Computed values

1. TaWGe2Si2 (P4/mmm): DFT-PBEsol cell volume per atom 15 A^3/atom